formula; symmetry; system; method; remark; surface energy [J/m2]; measured
calcium palladium aluminum silicide CaPdAlSi2; I-4m2, no. 119; (112) facet; r²SCAN; -; 1.08; -
strontium indium aluminum oxide Sr2InAlO5; Ima2, no. 46; (110) facet; r²SCAN; may be polar; 1.41; -
hexagonal LaBr3; P63/m; (11-20) surface; r2SCAN+rVV10; -; 0.26; -
Ge1 Te4 Zn2(11-20); P-3m1, no. 164; -; r2SCAN+rVV10; -; 0.22; -
NaLi3WO5; P-1; (10-1) surface; r²SCAN; -; 0.62; -
lanthanum(III) oxide (La2O3); P63mc, no. 186; (0001) facet; r2SCAN+rVV10; -; 0.55; -
BaLa4Au4 intermetallic; Immm, no. 71; (010) facet; r²SCAN; -; 0.45; -
boric oxide (B2O3); Pbcn, no. 60; (110) facet; r²SCAN; -; 0.59; B2O3 (phase not stated): mean surface energy = 0.096 J/m² (solid)
yttrium germanide Y3Ge4; Cmcm, no. 63; (010) facet; r2SCAN+rVV10; -; 1.12; -
scandium aluminum nitride Sc6Al2N; Fm-3m, no. 225; (311) facet; r²SCAN; -; 1.55; -
lanthanum aluminum carbide LaAl3C3; P63mc, no. 186; (0001) facet; r²SCAN; may be polar; 1.60; -
titanium niobium sulfide TiNb2S6; P63/mcm, no. 193; (0001) facet; r2SCAN+rVV10; -; 0.19; -
Ni3P-type Ta3Ge(310); -; -; r²SCAN; -; 2.48; -
Li1 Nb1 S1 Se1(10-13); P63mc, no. 186; -; r2SCAN+rVV10; may be polar; 1.26; -
Co3 Fe1 Ga1 Ge1 Ti2(0001); P3m1, no. 156; -; r²SCAN; -; 1.76; -
rubidium chloride Rb2Cl; P-3m1, no. 164; (0001) facet; r2SCAN+rVV10; -; 0.20; -